First-principles data

PBEsol+DMFT gives TiAlN2 [Pmmn] a computed bandgap of 0.00 eV.

DD-RSH-CAM gives hexagonal WO3 [P6/mmm] a computed bandgap of 1.96 eV. Experimentally, WO3 (hexagonal, P6/mmm) has an optical gap of 3.17 eV (nanostructure, hydrothermal nanosheet film grown with 20% ethanol, UV-Vis Tauc plot).

vdW-DF-C09 gives double perovskite LiLa2NbO6 (+2.4% biaxial strain in the (001) plane) a computed bandgap of 3.38 eV.

HSE06 hybrid DFT gives ZrMnZn3Hg [R3m, No. 160] a computed bandgap of 0.00 eV.

HSE12s predicts that Sc3AsSeS [Imm2] (-1.5% biaxial strain in the (001) plane) has a computed bandgap of 0.00 eV.

SCAN predicts that SrBiCuS2Se [Cmcm, No. 63] has a computed bandgap of 1.33 eV.

HSE06 hybrid DFT predicts that Zr2RuCo [R-3m] (remark: not the ground state) has a computed bandgap of 0.00 eV.

evGW@r2SCAN predicts that Pb2ZrSnO6 [Pmm2, No. 25] (+1% biaxial strain in the (001) plane) (remark: doubtful: the step to a band edge, which was taken from another method's bands, may not hold here) has a computed bandgap of 3.70 eV.

r2SCAN meta-GGA gives Sr6CTeCl6 [P4/mmm, No. 123] a computed bandgap of 0.00 eV.

sX-LDA gives V2MoS6 [P-6m2] a computed bandgap of 0.00 eV.

HSE06 hybrid DFT gives BaNiCu2 [R3m, No. 160] (+2% biaxial strain in the (0001) plane) a computed bandgap of 0.00 eV.

PBEsol+DMFT predicts that WMn2 [Fd-3m, No. 227] has a computed bandgap of 0.00 eV.